Computed values

| Compound | Symmetry | System | Theory | Remark | Result |
|---|---|---|---|---|---|
| ZrPtZn | Pnma | - | DFT-r2SCAN | - | field gradient Vzz (Pt) 25.1 ×10²¹ V/m²; field gradient's asymmetry (Pt) 0.49 |
| LaYCo8B2 | P6/mmm | - | DFT-r2SCAN | - | spin polarisation at Fermi level -43 % |
| Li8Ta2O9 | P-1 | O_i defect, at the chemical potential limit most favorable to the defect | r2SCAN with HSE06 band edges | - | formation energy with Fermi level at valence band top (charge +2) 0.21 eV |
| SrFeF6 | R-3m | - | DFT-HSE06 | - | sizes of the largest moments within atomic spheres (Fe) 3.38 μB; sizes of the largest moments within atomic spheres (F) 0.11 μB |
| La2Cu4AuGe3 | P-4m2 | 197Au nuclear gamma resonance (NGR) spectrum | DFT-r2SCAN | - | quadrupole splitting (Au) 2.47 mm/s; field gradient Vzz (Au) 23.3 ×10²¹ V/m²; field gradient's asymmetry (Au) 0.00 |
| TaN(110)/1L-SnSe contact | - | - | r2SCAN+rVV10 | the sheet didn't stay whole | spacing 2.125 Å |
| amorphous Al0.9Sc0.1O1.5 on GaN | - | - | DFT-r2SCAN | a learned potential made the glass | insulator density 3.151 g/cm³; insulator's optical permittivity 2.894 |
| Cs2Pd(N3)4 | P21/c | O on N's site, site 4e at 0.23 0.52 0.08, in equilibrium with the phases into which the crystal would decompose | r2SCAN with HSE06 band edges | - | formation energy with Fermi level at valence band top (charge +1) -0.35 eV |
| Cs3Hg2MnCl9 | R-3m | - | r2SCAN + SOC | - | orbital moments (spins along [0.03 0.07 1], Mn) 0.005 μB; orbital moments (spins along a, Mn) 0.004 μB |
| La9YMg2 | P4/mmm | - | DFT-r2SCAN | - | field gradient Vzz (Y) 0.60 ×10²¹ V/m²; field gradient's asymmetry (Y) 0.00; field gradient Vzz (Mg) 0.20 ×10²¹ V/m²; quadrupole coupling size (Mg) 0.948 MHz; highest NQR line (Mg) 0.284 MHz |
| Fe2IrPd2Pt2 | C2/m | - | DFT-r2SCAN | - | field gradient Vzz (Pt) -2.95 ×10²¹ V/m²; field gradient's asymmetry (Pt) 0.98 |
| Ni4IrPd | P4/mmm | - | r2SCAN + SOC | - | orbital moments (spins along c, Ir) 0.066 μB; orbital moments (spins along c, Pd) 0.028 μB; orbital moments (spins along a, Ir) 0.046 μB; orbital moments (spins along a, Pd) 0.025 μB |